Al on the Ga site in tetragonal Mn$_{2}$Ir$_{2}$Co$_{2}$GaSi [P$\bar{4}$m2] (site fraction 1/4) was studied in DFT-PBEsol, where its density of states within about 0.4 eV of the Fermi level equals 0.414 states/eV per atom, its spin polarisation near the Fermi level equals 78.61 %, its net spin moment of the cell equals 36.02 μB and its largest spin moment on one atom equals 3.248 μB.